Simulation summary

r²SCAN+rVV10 predicts that the (10-10) surface of MgYNi2Si2 in P-3m1 (17.4 Å film) (remark: doubtful: it includes the strain energy of another functional's geometry) has a γ_surf of 2.3 J/m^2.
DFT-LDA predicts that orthorhombic BeZnSe2(0 1 0) in Pmc21, no. 26 (6.6 Å thick film) (remark: doubtful: it includes the strain energy of another functional's geometry) has a γ_surf of 0.5 J/m^2.
HSE12s gives the (100) surface of HfPtPd2 in I4/mmm (5.9 Å film) (remark: doubtful: it includes the strain energy of another functional's geometry) a γ_surf of 2.0 J/m^2.
DFT (PBEsol) predicts that the (100) surface of scheelite-type CsTcO4 in I41/a (9.0 Å film) has a γ_surf of 0.2 J/m^2.
DFT (PBEsol) gives monoclinic Ag2InGaSe2Te2(1 0 0) in C2, no. 5 (6.2 Å thick film) (remark: doubtful: the cells may differ in a second way, such as a distortion that only some of them made, so their differences needn't come from the stated change) a γ_surf of 0.5 J/m^2.
DFT (PBEsol) gives orthorhombic Rb2MgClBr3(1 0 0) in Immm, no. 71 (5.0 Å thick film) a γ_surf of 0.2 J/m^2.
mBEEF gives monoclinic PdAu2Zn6(0 0 1) in C2/m, no. 12 (7.8 Å thick film) (remark: doubtful: it includes the strain energy of another functional's geometry) a γ_surf of 1.0 J/m^2.
PET-OMat-S (machine-learned potential) predicts that orthorhombic MgCu2SiS2Se2(1 1 0) in Fmm2, no. 42 (8.3 Å thick film) has a γ_surf of 0.6 J/m^2.
WC predicts that rhombohedral SrAu3(11-20) in R-3m, no. 166 (11.7 Å thick film) (remark: doubtful: it includes the strain energy of another functional's geometry) has a γ_surf of 0.9 J/m^2.
r²SCAN+SOC predicts that the (110) surface of TaAu2Cu in P4/mmm (8.2 Å film) (remark: doubtful: it includes the strain energy of another functional's geometry) has a γ_surf of 1.7 J/m^2.
SevenNet-0 (machine-learned potential) predicts that monoclinic SrPO3F(0 0 1) in P21/c, no. 14 (6.9 Å thick film) has a γ_surf of 0.3 J/m^2.
HSE06 hybrid DFT gives the (11-20) surface of MgSc2N in P63/mmc (8.0 Å film) (remark: doubtful: it includes the strain energy of another functional's geometry) a γ_surf of 1.3 J/m^2.